PdPtSn₈ (C222, orthorhombic) by GGA-PBEsol -> mixing energy relative to PtSn₄ and PdSn₄ in the Ccce structure 1.67 meV per atom